First-principles data

Na$_2$RbSe$_4$Ta in No. 121 was studied in r2SCAN+rVV10, where its density ρ equals 4.22 g/cm3. Ca$_2$Ga$_{10}$Pd in No. 139 was studied in r²SCAN, where its density ρ equals 5.89 g/cm3. Within r²SCAN, Co$_4$NbZn in No. 216 is found to have a density ρ of 8.82 g/cm3. Within r²SCAN, Ba2Au4InSn3 in P-4m2 is found to have a density ρ of 9.69 g/cm3. CuLa$_2$Pd$_4$Sb$_3$ in No. 115 was studied in r²SCAN, where its density ρ equals 8.67 g/cm3. Within r²SCAN, AsOsZr in No. 189 is found to have a density ρ of 11.9 g/cm3. O$_{24}$P$_6$Sn$_2$Ti$_3$V in No. 146 was studied in r2SCAN+U, where its density ρ equals 3.48 g/cm3. Within r²SCAN, Ba$_9$In$_3$O$_2$ in No. 164 is found to have a density ρ of 5.13 g/cm3. In$_2$La$_6$Ru in No. 189 was studied in r²SCAN, where its density ρ equals 6.74 g/cm3. Ti2Si2O7 in C2/m was studied in r2SCAN+U, where its density ρ equals 3.60 g/cm3. NiPd$_3$Sn$_4$Sr$_2$ in No. 115 was studied in r²SCAN, where its density ρ equals 7.51 g/cm3. Within r²SCAN, P$_3$SmZn$_3$ in No. 194 is found to have a density ρ of 5.29 g/cm3. S$_4$Se$_2$Ta$_2$W in No. 156 was studied in r2SCAN+rVV10, where its density ρ equals 7.47 g/cm3. Mg3HfCo8 in P3m1 was studied in r²SCAN, where its density ρ equals 7.54 g/cm3. Ba$_2$BiO$_6$Zr in No. 2 was studied in r²SCAN, where its density ρ equals 7.08 g/cm3. PPt$_2$Te$_2$ in No. 194 was studied in r2SCAN+rVV10, where its density ρ equals 10.5 g/cm3. NpO$_8$P$_2$Sr in No. 64 was studied in r²SCAN, where its density ρ equals 5.45 g/cm3. Within r2SCAN+rVV10, AgCu2TeSe4 in I-42m (remark: elastically unstable) is found to have a density ρ of 5.79 g/cm3. C3H9Cl2CuNO2 in P21/c was studied in r2SCAN+rVV10, where its density ρ equals 1.99 g/cm3. NiPdO3 in C2/c was studied in r2SCAN+U (remark: elastically unstable), where its density ρ equals 6.29 g/cm3. Within r2SCAN+rVV10, orthorhombic C12H18AgN5O3S in Pmn2_1 is found to have a density ρ of 1.96 g/cm3. Ba$_4$In$_2$P in No. 139 was studied in r²SCAN, where its density ρ equals 5.01 g/cm3. As$_4$La$_2$MnPt$_3$ in No. 115 was studied in r²SCAN, where its density ρ equals 10.2 g/cm3. magnetoplumbite-type calcium hexaaluminate was studied in r²SCAN, where its density ρ equals 3.80 g/cm3. In the lab, it shows a density of 3.79 g/cm³ (hibonite, magnetoplumbite type, theoretical density).